compound & space group & system & functional & result & measured \\
\hline
As1 B6 P5 & P31m, #157 & - & DFT (r2SCAN) & net magnetization 0.00 μB/atom & - \\
Mg13 Se7 Te7 Tl1(10$\bar{1}$4) slab & R3, #146 & - & DFT (r2SCAN) & surface formation energy 0.47 J m⁻² & - \\
Al23SnB8N32 & P1 & - & a learned potential, harmonic, on a structure that the potential relaxed and DFT didn't & lowest zone-center optical phonon frequency (MLIP, imaginary shown as negative) 113 cm⁻¹; highest Γ-point phonon frequency without LO-TO splitting (machine-learning potential) 1270 cm⁻¹; minimum phonon frequency over cell-doubling q-points with a machine-learned interatomic potential (negative values denote imaginary frequencies) 83 cm⁻¹; most negative phonon frequency (MLIP, 0 if no imaginary modes) 0 cm⁻¹; maximum phonon frequency (machine-learning potential) 1280 cm⁻¹; mean phonon frequency ⟨ω⟩ (MLIP) 574 cm⁻¹ & - \\
Ag1 Cl1 & P6$_3$/mmc, #194 & - & hybrid DFT (HSE06) & calculated bandgap 2.81 eV & Ag1 Cl1 (Fm-3m): band gap 3.3 eV (approximate) \\
Ga5 In1 S6 & Cm, #8 & - & DFT (r2SCAN) & net magnetization 0.00 μB/atom & - \\
Ir1 Sr1 Zn1 & Cmcm, #63 & - & DFT (r2SCAN) & net magnetization 0.00 μB/atom & - \\
Eu3 Ga1 O1(031) slab & Imma, #74 & - & DFT (r2SCAN) & surface formation energy 0.84 J m⁻² & - \\
O8 Pb1 W2 & P2$_1$3, #198 & - & DFT (r2SCAN) & net magnetization 0.00 μB/atom & - \\
Hg2 Pt3 Se1 & I4/mmm, #139 & - & DFT (r2SCAN) & cell volume per atom 18.9 Å³/atom & - \\
Na1 O6 Si1 Sr1 Ta1 & F$\bar{4}$3m, #216 & - & DFT (r2SCAN) & self-trapped hole (STH) binding energy 0.32 eV; separation between the STH level and the top of the valence band 1.16 eV & - \\
Cu3 K1 O4 & P4/mmm, #123 & - & DFT (r2SCAN) & highest magnetic moment on any atom 0.53 Bohr magnetons; spontaneous magnetization 0.00 T; energetic preference for ferromagnetism over the lowest-lying alternative ordering -100 meV per magnetic atom & - \\
C1 Hf3 O4 & Pnma, #62 & - & DFT (r2SCAN) & calculated lowest direct bandgap 0.56 eV & - \\
Au4 Cu1 Ta5 & Cmmm, #65 & neutral Cu vacancy & DFT (PBEsol) & vacancy-induced change in total magnetic moment 0.00 Bohr magnetons & - \\
Hg1 S4 Ta2 & P1, #1 & - & r2SCAN+rVV10 & barrier height for layer gliding 0.27 meV Å⁻²; interlayer sliding barrier (at the harder gap if there are two) 0.27 meV Å⁻² & - \\
Ga1 H2 O4 Tl1 & P2$_1$/m, #11 & - & HSE06+D3 & calculated lowest direct bandgap 2.68 eV; calculated band-gap energy (incl. SOC) 2.67 eV; mass density 7.33 g/cm3; formation energy with respect to competing phases 40 meV/atom & - \\
Pb1 Pt4 Te3(001) slab & Pm, #6 & - & learned potential, on a structure that it relaxed and DFT didn't & ΔE_H* (MLFF energy and relaxation, not DFT-relaxed) 0.22 eV & - \\